Calculated properties

V_Si near the interface of HfO$_{2}$/SiO$_{2}$ on Si(001), 3.0 Å into the silicon from its upper (001) interface with SiO$_{2}$ (interface 1)
functional: HISS
remark: one site in one model; one charge is only metastable; a nearby site is lower; a lower state of another sort isn't counted; the same calculation in HSE06 missed its lab check
thermodynamic charge-state transition energy (-1/-2) from the top of the silicon valence band: 1.42 eV